{"formula": "anatase titanium(IV) oxide", "sg": "I41/amd", "case": "Zn_Ti, lowest formation energy configuration for each q", "xc": "HSE", "remark": "an unsure charge correction; not checked against measurements", "formation enthalpy change ΔHf of the defect (q = -2, EF = E_VBM) at +1.5% hydrostatic volumetric strain [meV]": -101, "strain-induced shift in formation energy under +2% in-plane biaxial strain on (001), q = -2, EF = E_VBM [meV]": -311, "ΔE^f (q = -2, EF = Ev, σ ∥ [100], ε = +1%) [meV]": -55}
{"formula": "gaseous CClBr2", "case": "name: dibromochloromethyl radical", "xc": "binary-encounter-Bethe (BEB) theory on Hartree-Fock orbitals with an ωB97M-V threshold", "remark": "not checked against measurements", "total electron-impact ionization cross section at the peak [Å²]": 12.3, "electron energy at the ionization cross section maximum [eV]": 67}
{"formula": "ZrO2:(Y,Ta) in the polar Pca2₁ phase, on 6.25% and 6.25% of cation sites respectively", "case": "at zero stress, one Zr28Y2Ta2O64 SQS realization, spatially uniform switching, roles of polar and spacer layers exchanged", "xc": "r²SCAN", "remark": "not checked against measurements", "energy of the switched state relative to the initial state, with the dopant sites unchanged [meV per formula unit]": -1.9, "½ΔP on switching, c-axis component [μC cm⁻²]": 51.1}
{"formula": "Ruddlesden-Popper-type Sr3Zr2O7", "case": "sp. gr. Cmc21, zero external stress, indexed on the ideal Ruddlesden-Popper cell, b ≥ a", "xc": "LDA", "remark": "not checked against measurements", "⟨B–X–B⟩ angle (B = octahedral cation, X = bridging anion) [°]": 155.7, "largest deviation of α, β or γ from 90° [°]": 0.1}
{"formula": "Si dangling bond (backed by two O and one Ge) with P in place of the Si near the interface of SiO2 on Ge(001)", "case": "1.1 Å into the a-SiO2 from interface 2", "xc": "HISS", "remark": "one site in one model; shallow levels aren't counted", "thermodynamically stable charge state across the entire band gap of Ge [e]": 0.00}
{"formula": "V adatom on a free-standing 1T-HfSe2 monolayer with a nearest-neighbour Se divacancy across the layer, one vacancy in the top and one in the bottom face", "xc": "rev-vdW-DF2 on r2SCAN+rVV10 geometries", "remark": "the same calculation in r2SCAN+rVV10 missed its lab check; the empty opening is metastable", "depth of the deepest binding site below the free-atom energy (positive if bound) [eV]": 3.91, "energy at the global minimum site vs. adatom on the pristine sheet [eV]": -0.32}
{"formula": "Si-terminated bare CoSi2(111) surface (outermost trilayer Si-Co-Si)", "case": "surface Co atom (bonded to 7 Si, and to Si of the adsorbate; 0.4 Å below the adsorbate-free surface's top heavy atom) beside reacted SiF4 (split into F3Si (on Co) and F (on Si)), adsorbed at a surface density of 0.91 × 10¹⁴ per cm²", "xc": "r2SCAN on r2SCAN+rVV10 geometries", "remark": "other products may be lower", "Bader atomic charge q(Co) in the electronic ground state [e]": -1.12, "Bader atomic charge q(Co) in the core-hole final state, hole charge counted [e]": -0.83}
{"formula": "amorphous mixed oxide of indium, gallium and zinc in the atomic proportions 2:1:1", "case": "Ga atom (bonded to 5 O; 3.01 Å from the defect) at interstitial H (charge -1; as H on metal; nearest metals Ga at 1.8 Å, In at 2.1 Å, Zn at 2.6 Å, Zn at 2.7 Å and In at 3.0 Å)", "xc": "r²SCAN", "remark": "not checked against measurements; a learned potential made the glass; usually not the lowest form at this charge; without the cell's charged background, about 0.2 eV higher per unit of positive charge; with the core hole its sign may differ", "initial-state ΔBE(Ga 1s) vs. the Ga mean in the defect-free film [eV]": 0.03, "initial-state gallium 1s core-electron binding energy minus that of the same atom without the defect [eV]": -0.06}
{"formula": "one Al atom on suspended single-layer 1H-WSe2 with one O substituting for Se on the upper side", "xc": "rev-vdW-DF2 on r2SCAN+rVV10 geometries", "remark": "not checked against measurements", "Ea for penetration of the sheet from above, from the landing site [eV]": 3.34, "activation energy for passing through the sheet from below, starting from the landing site [eV]": 2.53}
{"formula": "silyl-transfer reaction AlF3 + SiH2Cl2 → Al(SiHCl2)F2 + HF in the gas phase", "xc": "r2SCAN-D4//ωB97X-D3(BJ)", "remark": "not checked against measurements", "ΔrH(298 K) [kJ mol⁻¹]": 175.9}
{"formula": "otherwise H-terminated Si(001)-2×1", "case": "band of the Si-Cl stretch of Cl bonded to Si (mixed with the motion of the slab's own bonds; 2 modes per cell) at the reacting site after the step SiH2Cl2(g) → SiH2Cl* + Cl* (at the two atoms of one dimer (bare Si and bare Si)), 2.4 nm² surface cell", "xc": "r2SCAN+rVV10", "remark": "not checked against measurements; this method's intensities are noisy on Si and Ge, and weak ones by twofold or more; the product may have lower forms", "surface-normal component of the infrared intensity per cell [km/mol]": 35}
{"formula": "*HCN → *CH + *N on the Al/Sc-terminated Al3Sc(111) facet", "xc": "r2SCAN+rVV10//rev-vdW-DF2", "remark": "not checked against measurements", "reaction energy for separately adsorbed reactants and products [eV]": -0.58}
{"formula": "non-crystalline InGaZnO4 formed by cooling at 270 kelvin per picosecond", "case": "O atom (bonded to 3 Ga and 1 Zn; to 2 Ga and 1 Zn without the defect; 2.50 Å from the defect) at an O vacancy holding two H (charge 0; as two H on metals; the missing O was bonded to 2 In and 2 Ga; nearest metals Ga at 1.8 Å, In at 2.1 Å, Ga at 2.4 Å, In at 2.5 Å and In at 3.6 Å)", "xc": "HSE06 on r2SCAN geometries", "remark": "such values missed their lab check; a learned potential made the glass", "¹⁷O NMR quadrupolar coupling parameter C_Q [MHz]": 3.84}
{"formula": "isolated slab with 6 metal-atom layers built from bulk P21/c Hf0.5Zr0.5O2 in the (010) orientation", "case": "2 NH3 adsorbed on each side of the slab per 27 Å² cell, alternating Hf and Zr cation planes", "xc": "r2SCAN+rVV10", "remark": "not checked against measurements; sensitive to the arrangement of H", "average bond length of 2-fold cation-coordinated NH2 at the termination with the higher vacuum level [Å]": 2.24, "average net Bader charge of NH2 with 2 cation neighbors at the higher-vacuum-level surface [e]": -0.60, "average bond length of NH3 bonded to 1 cation on the surface with the higher vacuum level [Å]": 2.46, "avg. Bader charge of 1-fold cation-coordinated NH3 on the slab face with higher E_vac [e]": 0.05, "average bond length of 2-fold coordinated O at the surface with the higher vacuum level [Å]": 2.03, "average Bader charge of O bonded to 2 cations at the surface with the higher vacuum level [e]": -1.28}
{"formula": "anatase TiO2 with 2 Gd for Ti and 1 O vacancy in 8 formula units", "case": "lowest arrangement found, stress-free, space group P1, the ideal anatase cell's axes a ≤ b", "xc": "PBEsol on r2SCAN+rVV10 geometries", "remark": "this method missed its lab check; the anatase cell is probably only metastable; the anatase cell is partly reconstructed", "ε∞,aa": 5.52, "ion-clamped dielectric constant along b": 5.49, "ε^∞_cc": 5.73}
{"formula": "amorphous Si28B6P4O75 (BPSG, 3 B : 2 P : 14 Si)", "case": "reaction Si-O + HF → Si-F + H-O of one molecule with one Si-O bond, local geometry of one site selected for a low transition state: Si–O 1.6 Å, Si–O–Si 138°, 4 O nearest neighbours at the attacked Si, 2 Si at the leaving O", "xc": "r2SCAN on r2SCAN+rVV10 geometries", "remark": "barely checked against measurements; the glass is a bond-switching model; probably about 0.2 eV too low, to judge by coupled cluster on molecules; the highest of 2 saddles", "energy of the transition state with respect to the separated reactants (free molecule and glass) [eV]": 0.63, "Ea (from the molecule's lowest state next to the bond) [eV]": 0.89}